La₄ScAg₅ in P4/mmm, No. 123
functional: r2SCAN
Im ε_inter at ħω = 0.5 eV: 55
Im ε_inter at ħω = 0.75 eV: 38
Im ε_inter at ħω = 1 eV: 27
Im ε_inter at ħω = 1.25 eV: 18
Im ε_inter at ħω = 1.5 eV: 14
Im ε_inter at ħω = 2 eV: 9.9